First-principles data

When GaInN2 (R3m) is calculated with CHGNet 0.3.0 (machine-learned potential), the average volume per atom is 13.8 A^3/atom. When hexagonal MoN2Ti (#187) is calculated with PBEsol, the electronic DOS in a window of about ±0.2 eV centered on the Fermi energy is 0.347 states/eV per atom, the mean magnitude of the group velocity on the Fermi surface is 2.078 10⁵ m/s, the modulus of rigidity (Hill average) is 227.5 GPa, the Young's modulus (Voigt–Reuss–Hill average) is 555.4 GPa, the elastic stiffness coefficient c11 is 614.4 GPa and the elastic stiffness coefficient c12 is 204.5 GPa. When Nb2Mo3 (R-3m) is calculated with BLYP, the electronic DOS in a window of about ±0.2 eV centered on the Fermi energy is 0.621 states/eV per atom. When hexagonal CHf2Sn (#194) (on the lattice of Nb2CSn) is calculated with r²SCAN, the electronic DOS in a window of about ±0.2 eV centered on the Fermi energy is 0.298 states/eV per atom. We ran PBEsol on B2 AlCo (-1% uniaxial strain along [001]) and found that its average volume per atom is 11.2 A^3/atom. In the lab, Pd (Fm-3m) shows a plasma energy of 5.67 eV (from infrared Drude fit, optical). We ran LDA on Pd (Fm-3m) and found that its electronic DOS in a window of about ±0.2 eV centered on the Fermi energy is 2.124 states/eV per atom, its mean magnitude of the group velocity on the Fermi surface is 2.966 10⁵ m/s, its directionally averaged bare plasma frequency is 7.482 eV and its orientationally averaged ρλ figure of merit is 4.037 10⁻¹⁶ Ω m². When tetragonal GaN3Sc2 (#139) is calculated with PBEsol0, the theoretical direct band gap is 2.210 eV. When trigonal CNbV (#156) is calculated with optB86b-vdW, the average volume per atom is 12.5 A^3/atom.